compound & space group & functional & result \\
\hline
La$_{7}$Ga$_{16}$RuO$_{36}$ & P1, triclinic & r2SCAN & formation energy -2.48 eV per atom \\
spinel zinc gallate & - & TASK & calculated excess of the least direct gap over the band gap in TASK 0.17 eV \\
La2MgO2Se2 & P-4m2 & r2SCAN+U, at the ground state's structure & estimated depth of Ce³⁺'s 5d level below the conduction band 0.13 eV \\
Ti$_{4}$WC$_{5}$ & R$\bar{3}$m, rhombohedral & r2SCAN+rVV10 & shear modulus 217 GPa; Young's modulus 521 GPa \\